DFT results

## Si2 W1 [I4/mmm], migration of the Be interstitial
DFT (r2SCAN) results
remark: not checked against measurements; may not be converged with the cell's size
dissolution energy of Be at the rate-limiting saddle point (reference: bulk beryllium): 5.47 eV